Task: estimate the DFT-r2SCAN result for Ag₇TeSe₃ (Cm).
Answer: mean Ag Bader volume 21.0 Å^3, mean Te Bader volume 32.0 Å^3 and mean Se Bader volume 26.1 Å^3

Task: estimate the DFT-r2SCAN result for BaSrPt8B2 (P6/mmm).
Answer: elastic constant C11 215 GPa, elastic constant C12 138 GPa, elastic constant C13 127 GPa, elastic constant C33 297 GPa and elastic constant C44 53.3 GPa